crystal & system & theory & remark & electronic energy of the product complex relative to the separated reactants [kJ/mol] \\
\hline
the aqueous cleavage of the Si-O bond of Si(OH)2-O in the ring Si(OH)2O(SiH2O)3 (a cluster model of SiO2) by H2PO4⁻ & 3 further explicit waters, etchant at 1 mol/L, associative path & ωB97M-V/SMD//B3LYP-D4 & this method missed its lab check & -60.6 \\
wet-etch reaction in which aqueous F⁻ breaks the Si-Si bond of silicon modeled as a Si(SiH3)(OH)2-SiH3 cluster & 2 additional explicit water molecules, 1 M etchant, associative mechanism & ωB97M-V/SMD//B3LYP-D4 & this method missed its lab check & -148.1 \\